DFT results

C₃H₃BrN₂S₃ in P2₁/m (under biaxial strain of -1.5% in the (001) plane, other dimensions fixed) was studied in HSE06+D3(BJ), where its calculated band gap equals 2.19 eV.
Within PBEsol+DMFT, KRuO₃ in P2₁/m is found to have a calculated band gap of 0.00 eV.
Within DFT (PBEsol), Ce₂HfO₆ in P3̄m1 is found to have a calculated band gap of 1.73 eV.
Within hybrid DFT (HSE06), TiCo6Si5 in Cmmm (at 3 GPa) is found to have a calculated band gap of 0.00 eV.
Within MS2, Pb₇Se₃Te₄ in R3̄m (ordered R3̄m structure with 14% unlike-atom pairs) is found to have a calculated band gap of 0.52 eV.
Ca2LuNi7P3 in I-4m2 was studied in hybrid DFT (HSE06), where its calculated band gap equals 0.00 eV.
Within hybrid DFT (HSE06), Ag₂FeCuP₂O₈ in P4̄ (+3% [001] uniaxial strain, lateral dimensions fixed) (remark: doubtful: it relaxed to a cell whose proportions differ from the given one's by over 8%) is found to have a calculated band gap of 1.41 eV.
Sn₅Si₁₀C in P3m1 was studied in hybrid DFT (HSE06), where its calculated band gap equals 0.00 eV.
Within DFT (PBEsol), LaAgGe₂Al in I4̄m2 is found to have a calculated band gap of 0.00 eV.
Within r2SCAN+D3(BJ), Ga₃AlSe₂S₂ in P3m1 (uniaxially strained by +2.4% along [11̄00]) is found to have a calculated band gap of 1.45 eV.
ZrTa2Fe3 in P4/mmm (no spin) was studied in hybrid DFT (HSE06), where its calculated band gap equals 0.00 eV.
C14 PuOs₂ (sheared by +0.75% between the [11̄00] and [112̄0] axes) was studied in DFT (r2SCAN), where its calculated band gap equals 0.00 eV.
Sr₄Hf₄O₁₁ in Amm2 (same cell size and shape as Sr₄Ti₄O₁₁) was studied in hybrid DFT (HSE06), where its calculated band gap equals 1.74 eV.
CaH₂Se₂ in P3̄m1 was studied in hybrid DFT (HSE06), where its calculated band gap equals 3.95 eV.
Within GLLB-SC, BaScCuSe₃ in Cmcm (uniaxially strained by +1.5% along [100]) is found to have a calculated band gap of 1.93 eV.
Within r2SCANh, GaAl₂Sb₃ in P6₃mc is found to have a calculated band gap of 1.24 eV.
Within DFT (r2SCAN), Sr₄CaZn in P4/mmm ((001) in-plane biaxial strain of -3.6%) is found to have a calculated band gap of 0.00 eV.
Within hybrid DFT (HSE06), ScGaAl₂N₄ in Pm (ordered Pm structure with 62% unlike-atom pairs) is found to have a calculated band gap of 4.42 eV.
Cd₃Hg₂SSe₄ in R3m (+2% [0001] uniaxial strain, lateral dimensions fixed) was studied in DFT (PBEsol), where its calculated band gap equals 0.00 eV.
Nb₁₁Ru in Immm (uniaxially strained by +3% along [010]) was studied in DFT (r2SCAN), where its calculated band gap equals 0.00 eV.
CsNaMgPb in Ama2 (uniaxially strained by -0.75% along [001]) was studied in DFT (PBEsol), where its calculated band gap equals 0.00 eV.
Within hybrid DFT (HSE06), Ag₂Te₂Se in C2/m is found to have a calculated band gap of 0.00 eV.
Within GW (G₀W₀@r2SCAN), ZnGeS₃ in R3̄ is found to have a calculated band gap of 2.20 eV.
cubic double perovskite Sr₂AlNbO₆ ((001) in-plane biaxial strain of +1.5%) was studied in M06-2X, where its calculated band gap equals 7.86 eV.
Within LAK, Ga₂AlB₂N₅ in R3m is found to have a calculated band gap of 3.76 eV.
SrSb₄O₆Br₂ in I4/mmm was studied in HSE06+D3(BJ), where its calculated band gap equals 1.09 eV.
Within SOGGA11, FrRb2TaTe4 in I-42m is found to have a calculated band gap of 1.77 eV.
NiAg₅In₄ in C2/m ((001) in-plane biaxial strain of +1.2%) was studied in HSEsol, where its calculated band gap equals 0.00 eV.
GeTeS₄ in P2/m was studied in r2SCAN+rVV10 (remark: doubtful: the gap is so narrow that the bands may be crossed or inverted), where its calculated band gap equals 0.07 eV.
PbCd₂S₃ in P3m1 was studied in GLLB-SC, where its calculated band gap equals 2.72 eV.
IrSbP in P2₁/c ((001) in-plane biaxial strain of +0.8%) was studied in mBJ, where its calculated band gap equals 1.20 eV.
Nb2WMo5 in Imm2 was studied in SCAN+rVV10, where its calculated band gap equals 0.00 eV.